2H-aluminium nitride, vacancy-Y pair (V$_{\mathrm{N}}$–Y$_{\mathrm{Al}}$), charge -1, spin 1, about Cs symmetry, nucleus: N with 4 Al at 1.88 to 1.91 Å, 4.2 Å from the atom with the most spin, mean of 2 alike by HSE06 (remark: the ground state is unsure) -> smallest-magnitude principal value of the ¹⁴N hyperfine tensor 5.65 MHz, ¹⁴N principal hyperfine coupling constant (middle by magnitude) 5.76 MHz, A(¹⁴N) principal value (largest in magnitude) 8.07 MHz, part of the ¹⁴N hyperfine constant a$_{iso}$ due to core-electron spin polarization -0.56 MHz
wurtzite gallium mononitride (P6$_{3}$mc, #186), H-Li pair (H$_{\mathrm{i}}$–Li$_{\mathrm{Ga}}$), charge +1, spin 1, about Cs symmetry, nucleus: N with 4 Ga at 1.94 to 1.96 Å, 3.0 Å from the atom with the most spin, mean of 2 alike by HSE06 -> smallest-magnitude principal value of the ¹⁴N hyperfine tensor 0.05 MHz, ¹⁴N principal hyperfine coupling constant (middle by magnitude) 0.07 MHz, A(¹⁴N) principal value (largest in magnitude) 5.12 MHz, part of the ¹⁴N hyperfine constant a$_{iso}$ due to core-electron spin polarization -1.66 MHz